Simulation summary

Compound  System  Method  Remark  Result
(101) surface of α-cristobalite SiO2 at a coverage of 4.9 NH2 nm⁻²  reaction N-H* + BCl3 → N-BCl2* + HCl (first ligand exchange), periodic cell with a 1.63 nm² cross section  transition-state theory on r2SCAN+rVV10  this method missed its lab check on barriers; the products lie above the transition state; the surface is metastable, as it has a lower form  log_10 k(100 °C) for barrier crossing by the adsorbed reactant (k in s⁻¹) 5.1; log_10 k(200 °C) for barrier crossing by the adsorbed reactant (k in s⁻¹) 6.8; log_10 k(300 °C) for barrier crossing by the adsorbed reactant (k in s⁻¹) 7.9; log_10 k(400 °C) for barrier crossing by the adsorbed reactant (k in s⁻¹) 8.6
hydrogen-passivated germanium (110) surface outside the reaction site  reaction AlCl3(g) → AlCl2* + Cl* (dissociative adsorption) at two bonded surface atoms (bare Ge and bare Ge), 1.36 nm² slab cell  transition-state theory on rev-vdW-DF2//r2SCAN+rVV10  r2SCAN+rVV10 missed its lab check on barriers  base-10 logarithm of the rate constant (s⁻¹) at 300 °C, with the adsorbed state as the initial state 10.7; base-10 logarithm of the rate constant (s⁻¹) at 400 °C, with the adsorbed state as the initial state 11.0; base-10 logarithm of the rate constant (s⁻¹) at 500 °C, with the adsorbed state as the initial state 11.2